Simulation summary

| Compound | Case | Functional | Remark | Desorption energy (E_des) of the etch product [eV] |
|---|---|---|---|---|
| a-HfO2 surface, F surface density 6.7 nm⁻² | reaction Hf(PMe3)2* + 4 F* → Hf vacancy + HfF4(PMe3)2(g) at a top Hf atom (originally bonded to 5 F and 1 O), in-plane supercell area: 1.19 nm2 | r2SCAN+rVV10 | not checked against measurements; a state may be metastable; crowded by its periodic images; one patch of a glass that a learned potential made; the surface is metastable, as it has a lower form | 4.15 |
| ZrO2(-111) (monoclinic phase, bare surface) | reaction Zr(HCOO)4* + 4 H* (on O) → Zr vacancy holding 4 H + Zr(HCOO)4(g) at a top Zr atom (originally bonded to 6 O), in-plane supercell area: 1.33 nm2 | HSE06-D3(BJ)//r2SCAN+rVV10 | not checked against measurements; a state may be metastable | 6.10 |
| amorphous HfF4 | reaction Hf(PMe3)2* + 4 F* → Hf vacancy + HfF4(PMe3)2(g) at a top Hf atom (originally bonded to 6 F), 1.39 nm² cell | RPBE//r2SCAN+rVV10 | not checked against measurements; a state may be metastable; one site of one small amorphous model | -0.24 |
| ScF3(100) (5-fold-coordinated site) | reaction ScCl2* + F* → Sc vacancy + ScFCl2(g) at a top Sc atom (originally bonded to 5 F), in-plane supercell area: 1.62 nm2 | ωB97M-V//r2SCAN+rVV10 | not checked against measurements; a state may be metastable; the vacancy's form may be peculiar to r2SCAN+rVV10 | 5.42 |